{"formula": "complex of Zr(N(CH3)2)3Cl with HN(CH3)2 formed in the gas-phase protolysis of Zr(N(CH3)2)4 by HCl", "case": "singlet spin state", "xc": "ωB97X-D3(BJ)", "H–N distance (bond formed in the reaction) [angstrom]": 1.02, "Mayer bond order (MBO) of the H–N bond created during the reaction": 0.94}
{"formula": "(100) TiO2/HfO2 SL (anatase)", "case": "2+1 cation planes per period, unconstrained cell, C2/m, ideal anatase parent axes", "xc": "DFT (LDA)", "remark": "not checked against measurements; functionals give different space groups", "a-axis lattice constant [angstrom]": 3.812, "length of lattice vector b [angstrom]": 3.826, "lattice constant c [angstrom]": 9.817, "volume per formula unit [Å3]": 35.80, "maximum deviation of the cell angles from 90° [deg]": 0.5}
{"formula": "amorphous In-Ga-Zn oxide (In:Ga:Zn = 2:1:2)", "case": "O atom (of a hydroxyl; neighbours Zn at 1.93 Å (which has 4 O), Zn at 1.96 Å (4 O); H at 0.985 Å; 0.99 Å from the defect) at interstitial H (charge -1; as a hydroxyl; nearest metals Zn at 2.4 Å, In at 2.5 Å, Zn at 2.6 Å, Zn at 3.0 Å and In at 3.0 Å)", "xc": "HSE06 on r²SCAN geometries", "remark": "such values missed their lab check; a learned potential made the glass; it may ionize in a larger cell; metals trap two of the electrons, and in HSE06 such forms are almost never as stable as charge +1; includes a lasting rearrangement of the glass; the sign means little, as η is near 1", "¹⁷O quadrupolar coupling constant C_Q [MHz]": 5.91, "EFG asymmetry parameter η": 1}
{"formula": "otherwise H-passivated Si(001)-(2×1) surface", "case": "band of the antisymmetric B-H stretch of BH2 bonded to two Si (one mode per cell) at the reacting site after the step B2H6(g) → BH3* + BH3(g) (at the two atoms of one dimer (bare Si and bare Si)), slab model with a cell area of 2.4 nm²", "xc": "r²SCAN+rVV10", "remark": "not checked against measurements; the product may have lower forms", "infrared intensity per cell for polarization perpendicular to the surface [km/mol]": 0.0}
{"formula": "rock salt AlN with Sr on 4.17% of the cation sites and Zr on 4.17% of the cation sites", "case": "stress-free, one quasi-random Al44Sr2Zr2N48 cell", "xc": "r²SCAN+rVV10", "mean Al charge state from Bader partitioning, positive for electron loss [e]": 2.53, "mean Zr charge state from Bader partitioning, positive for electron loss [e]": 2.38, "mean Sr charge state from Bader partitioning, positive for electron loss [e]": 1.35, "mean N charge state from Bader partitioning, positive for electron loss [e]": -2.48}
{"formula": "added Ag atom in a-InGaZnO4", "case": "mean of per-cell minimum-energy sites", "xc": "DD-PBE0 on r²SCAN geometries", "remark": "not checked against measurements; a learned potential made the glass", "(2+/+) CTL above the VBM [eV]": 1.33}
{"formula": "GaP:Ge (F-43m, [Ge] = 1.5×10²¹ cm⁻³, 6.25% of the Ga sublattice)", "case": "periodic dopants in the neutral charge state, lattice vectors of the r2SCAN-relaxed undoped host, spin-orbit effects omitted", "xc": "LAK on r²SCAN geometries", "remark": "not checked against measurements; its carriers are neither clearly free nor bound", "total moment μ_tot per dopant [μ_B]": 0.61, "site-projected magnetic moment of Ge [μ_B]": 0.12, "local magnetic moment on the neighbors of Ge [μ_B]": 0.16}
{"formula": "MgO", "sg": "Fm-3m", "case": "aluminum–sodium defect pair (AlMg–NaMg), minimum-energy configuration at every charge state", "xc": "DD-r²SCAN", "remark": "not checked against measurements", "Ω_rel at q = 0 [Å3]": 0.4, "min. slope of formation energy vs. (001) biaxial tensile strain across orientational variants of the defect, charge 0 [meV/%]": -9, "(dE_f/dε_∥)_max over orientations, (001) biaxial strain, tension positive, q = 0 [meV/%]": -2, "rate of change of the formation energy with uniaxial-stress tensile strain along [110], q = 0, lowest value over orientations [meV/%]": -13, "dE_f/dε for uniaxial stress ∥ [110] (ε > 0 in tension, q = 0, max. over orientations) [meV/%]": 11}
{"formula": "dissociation of adsorbed AlCl into adsorbed Al and Cl on the Al-terminated NiAl(100) surface", "xc": "harmonic transition-state theory on optB88-vdW//rev-vdW-DF2", "remark": "the same calculation in rev-vdW-DF2 missed its lab check on barriers", "log₁₀ of the forward rate constant kf (s⁻¹) at 200 °C": 7.0, "log₁₀ of the forward rate constant kf (s⁻¹) at 300 °C": 7.9, "log₁₀ of the forward rate constant kf (s⁻¹) at 400 °C": 8.6, "base-10 logarithm of the per-site reverse rate constant in s⁻¹ at 300 °C and unit coverages": 5.9, "log10 of the reaction probability per gas-surface collision at 300 °C": 0.0}
{"formula": "fragmentation of surface-bound AlH(CH3)2 into surface-bound AlH(CH3) and CH3 on IrAl(110) with Al/Ir termination and a pre-existing Ir adlayer of 15.6 atoms nm⁻²", "case": "periodic surface cell of 1.02 square nanometres", "xc": "optB88-vdW//rev-vdW-DF2", "remark": "the same calculation in rev-vdW-DF2 missed its lab check on clean surfaces' barriers; a bond is so stretched that an adsorbate may be little more than its pieces; a pose with a barely broken bond is lower; an adsorbed state may be short-lived; it may split as it lands; further bonds break past the saddle", "energy barrier for the surface reaction from the adsorbed initial state [eV]": 0.45}
{"formula": "hydroxylated α-Al2O3(0001), with 15.3 bridging OH per nm²", "case": "reaction O-H* + NiCp2 → O-Ni(C5H5)* + CpH (first ligand exchange), 1.37 nm² cell", "xc": "r²SCAN+rVV10", "remark": "not checked against measurements", "precursor-state adsorption energy before reaction (negative = bound) [eV]": -0.75, "overall reaction energy, from separated reactants to separated products [eV]": 1.20, "reaction energy at the most stable site found, from separated reactants to separated products [eV]": 0.23, "energy change from separated reactants to products still adsorbed on the surface [eV]": 0.51, "desorption energy of the gaseous product [eV]": 0.69}
{"formula": "an In vacancy with added 3 H near the interface of amorphous HfO2 on amorphous In2O3", "case": "3.0 Å into the amorphous In2O3 from interface 1", "xc": "DFT-r2SCAN", "remark": "one site in one model; includes a wider rearrangement of the stack; an unsure charge correction; not checked against measurements", "binding energy of 3 H relative to free atoms (positive = bound), with the Fermi level at the valence band maximum of amorphous In2O3 [eV]": 15.25}
{"formula": "aqueous-phase silicon–oxygen bond scission by HF2⁻ in silicon oxynitride modeled as the Si(OH)3-OSi(NH2)3 cluster", "case": "3 extra explicit H2O, [etchant] = 1 M, associative pathway", "xc": "PBE0-D3(BJ)/SMD//B3LYP-D4", "remark": "this method missed its lab check", "Gibbs free energy of the reactant complex relative to the separated reactants at 25 °C [kJ/mol]": -14.8, "ΔG‡(TS1) vs. separated reactants (Si–F formation, 25 °C) [kJ/mol]": 35.8, "Gibbs free energy of the intermediate (adduct) relative to the separated reactants at 25 °C [kJ/mol]": 18.2, "ΔG_TS2 relative to the free reactants (Si-O breaking, T = 25 °C) [kJ/mol]": 33.5, "relative free energy of the product complex (PC) at 25 °C, with the sum of the isolated reactants set to zero [kJ/mol]": 1.8}
{"formula": "the aqueous cleavage of the Ti-O bond of Ti(OH)F2-OTi(OH)3 (a cluster model of TiO2) by F⁻", "case": "3 further explicit waters, etchant at 1 mol/L, an alternative to the lowest path found, a path on which the metal first binds the new group", "xc": "ωB97M-V/C-PCM//B3LYP-D4", "remark": "this method missed its lab check; rough, as a constrained structure stands in for a saddle; the metal has fewer neighbors than in many solids, so may react far more easily than its film; the metal may hold too few waters; ωB97M-V's barriers on metals are below measured ones; forms with a further bridge, which can be much lower, were left out", "largest free energy barrier at 25 °C measured from the reactants or any preceding minimum [kJ/mol]": 62.2}
{"formula": "diamond-cubic Ge", "case": "phosphorus–vacancy defect pair (PGe–VGe), overall spin moment 1 μB when the defect charge is 0, 0 μB when it is -1", "xc": "HSE06 + one-dimensional multiphonon theory", "remark": "the spin is unsure; depends on the cell's size; from an extrapolated curve; near or past the s-wave limit, so it only shows fast capture; such values missed their lab check badly, and real capture can be far faster", "direct multiphonon hole capture cross-section at 300 K, charge state -1 [cm²]": 2.6e-13, "direct multiphonon hole capture cross-section at 150 K, charge state -1 [cm²]": 2e-13, "direct multiphonon hole capture cross-section at 450 K, charge state -1 [cm²]": 2.6e-13, "direct multiphonon hole capture coefficient at 300 K for the defect in charge state -1 [cm³/s]": 4.9e-06, "activation energy of the hole capture cross section near 300 K for charge state -1 [eV]": 0.00}
{"formula": "Ge4SeS3", "sg": "P-1", "case": "molybdenum on the germanium site (MoGe), ordered alloy, Wyckoff position 2i, coordinated by 3 S at an average distance of 2.44 Å", "xc": "r²SCAN+rVV10", "remark": "the spin is unsure", "Mo site-projected magnetic moment inside the PAW augmentation sphere, defect charge -1 [μ_B]": 0.95}
{"formula": "a-Ga-Zn-O (cation ratio Ga:Zn = 1:2)", "case": "Zn atom (bonded to 4 O; 2.53 Å from the defect) at interstitial H (charge +1; as a hydroxyl; nearest metals Ga at 2.4 Å, Zn at 2.4 Å, Zn at 2.5 Å, Zn at 2.9 Å and Zn at 3.0 Å)", "xc": "DFT-r2SCAN", "remark": "not checked against measurements; a learned potential made the glass; includes a lasting rearrangement of the glass; without the cell's charged background, about 0.2 eV higher per unit of positive charge; with the core hole its sign may differ", "ΔEB(Zn 1s, initial state) with respect to the pristine-film Zn average [eV]": -0.28, "initial-state ΔBE(Zn 1s) vs. the same atom without the defect [eV]": 0.28}
{"formula": "an adlayer of atomic N on Al/Ru-terminated RuAl(110)", "case": "1.01 nm² cell", "xc": "rev-vdW-DF2", "remark": "not checked against measurements", "E_f per adsorbate at 1.0 nm⁻² (average, referenced to N2(g)) [eV]": -0.91, "E_f per adsorbate at 3.9 nm⁻² (average, referenced to N2(g)) [eV]": -0.82, "E_f per adsorbate at 5.9 nm⁻² (average, referenced to N2(g)) [eV]": -0.60, "E_f per adsorbate at 7.9 nm⁻² (average, referenced to N2(g)) [eV]": -0.44}
{"formula": "homogeneous gas reaction Si(OCH3)4 + CH3 → Si(OCH2)(OCH3)3 + CH4 (abstraction route)", "xc": "ωB97X-D3(BJ)", "length of the newly formed C–H bond in the second product [angstrom]": 1.10, "Mayer bond order of the second product's new carbon–hydrogen bond": 1.00, "Hirshfeld charge of the carbon atom in the second product [e]": -0.17}
{"formula": "θ-CuAl2 with Zr substituted on Cu sites at the (101)[010] symmetric tilt grain boundary", "case": "one impurity atom per 0.92 nm²", "xc": "DFT-PBEsol", "remark": "not checked against measurements; a lower structure of the clean boundary exists; a lower, rearranged form isn't counted; may depend strongly on the coverage", "segregation energy at the most stable site, relative to a substitutional site in bulk CuAl2 (negative = favorable segregation) [eV]": -0.99}
{"formula": "gas-phase protonolysis CpRh(CO)2 + CH3SH → Rh(CH3S)(CO)2 + CpH", "xc": "PW6B95-D3(BJ)//ωB97X-D3(BJ)", "remark": "the same calculation in ωB97M-V missed its lab check on transition metals' reaction enthalpies", "ΔH_rxn at 298 K [kJ/mol]": 102.5}
{"formula": "BH3 adsorbed on Mo(321) precovered with 16.2 B per nm²", "case": "1.11 nm² cell", "xc": "rev-vdW-DF2", "remark": "the search may have missed a lower arrangement of the layer", "shortest B-B bond length at the adsorbate/surface interface [angstrom]": 1.76, "minimum adsorbate–surface B–Mo distance [angstrom]": 2.38, "minimum adsorbate–surface H–Mo distance [angstrom]": 1.96, "r_max(B–H), adsorbate-internal bonds [angstrom]": 1.28}
{"formula": "unimolecular decomposition of the isolated Mn(CF3)(CO)4 cation to Mn(CO)4 + CF3⁺", "xc": "ωB97M-V//ωB97X-D3(BJ)", "remark": "not checked against measurements; far from the other functionals; a ground state's spin is unsure", "D(0 K) [eV]": 3.68}
{"formula": "a single Cu adatom on monolayer WSe2 under 3% of biaxial tension", "xc": "transition-state theory on rev-vdW-DF2 with r²SCAN+rVV10's prefactor", "remark": "the same calculation in r2SCAN+rVV10 missed its lab check on barriers", "adatom hop rate per path along the easy diffusion direction at 25 °C [s⁻¹]": 4.8e+09, "adatom hop rate per path along the easy diffusion direction at 100 °C [s⁻¹]": 1.9e+10, "adatom hop rate per path along the easy diffusion direction at 250 °C [s⁻¹]": 9.5e+10, "adatom hop rate per path along the easy diffusion direction at 400 °C [s⁻¹]": 2.3e+11}